[GGA-PBEsol] Ag2InSn (space group P3m1), -1% biaxial strain in the (0001) plane: strain component in the direction normal to (0001) = 0.948 %
[GGA-PBEsol] InAlO3 (space group R3), +2.25% biaxial strain in the (0001) plane: strain component in the direction normal to (0001) = -1.261 %
[GGA-PBEsol] Be (space group P63/mmc, hexagonal), +1.6% biaxial strain in the (0001) plane: strain component in the direction normal to (0001) = -0.048 %
[GGA-PBE] Mg4S2SeTe (space group P3m1, trigonal), -1.5% biaxial strain in the (0001) plane: strain component in the direction normal to (0001) = 1.132 %
[GGA-PBEsol] In3Ga2AsSb4 (space group R3m, rhombohedral), -1.6% biaxial strain in the (0001) plane: strain component in the direction normal to (0001) = 0.964 %
[rev-vdW-DF2] Ge2SbGaTe5 (space group P3m1, trigonal), -1.6% biaxial strain in the (0001) plane: strain component in the direction normal to (0001) = 1.743 %
[GGA-PBEsol] SnGe (space group P3m1, trigonal), -2.4% biaxial strain in the (0001) plane: strain component in the direction normal to (0001) = 1.559 %
[GGA-PBEsol] wurtzite GaSb (space group P63mc), +1.2% biaxial strain in the (0001) plane: strain component in the direction normal to (0001) = -0.485 %